First-principles data

Formula	Case	Method	Electronic density of states near the Fermi level (within about 0.4 eV) [states/eV per atom]
A15 triniobium aluminide	Pb-on-Al substitution (Pb_Al), 1 out of 8	DFT-PBEsol	1.216